Simulation summary

Q: What does r²SCAN ΔSCF on r²SCAN+rVV10 geometries give for a Cl atom (bonded to Si) of intact adsorbed SiH2Cl2 on Ru(0001) surface with a 1/4 ML p(2×2) oxygen adlayer in hcp hollow sites (0.99 nm⁻² coverage) (remark: its lab check passed, but had no case like this; at best metastable, as a reacted form is lower; the hole is probably overscreened in this small cell; a charge-transfer final state, so the main line may lie higher)?
A: The Cl 2p3/2 binding energy (referenced to the Fermi level, calibrated to one measured line) is 200.16 eV.

Task: estimate the HSE06 ΔSCF on r²SCAN+rVV10 geometries result for a surface Cl atom (bonded to Al of the adsorbate; 2.5 Å above the adsorbate-free surface's top heavy atom) beside reacted AlMe2(OiPr) (split into C4H10AlClO (with Cl from the slab, with no bond to the surface) and CH3 (on Si)) on Si(100)-(2×1), with one Cl on each dimer atom (coverage 0.85 per nm²) (remark: its lab check passed, but had no case like this; other products may be lower).
Answer: E_B(Cl 2p3/2) (adsorbate-free surface E_vac = 0, calibrated to one experimental line) 204.35 eV

Q: What does r²SCAN ΔSCF on r²SCAN+rVV10 geometries give for a Cl atom (bonded to 3 Mo of the surface) of the adsorbed product of the step TiCl4 → TiCl3* + Cl* on Mo(110), with half a layer of O in threefold hollows (2×1) (coverage 0.89 per nm²) (remark: its lab check passed, but had no case like this; the product may have lower forms)?
A: The Cl 2p3/2 binding energy (referenced to the Fermi level, calibrated to one measured line) is 198.83 eV.

Task: estimate the PBEsol ΔSCF on r²SCAN+rVV10 geometries result for a Cl atom (bonded to In; accepting an H bond from O; one of 3 alike) of intact adsorbed InCl3 on α-cristobalite SiO2(101) with 4.9 single silanols per nm² (coverage 0.61 per nm²) (remark: its lab check passed, but had no case like this).
Answer: E_B(Cl 2p3/2) (adsorbate-free surface E_vac = 0, calibrated to one experimental line) 204.91 eV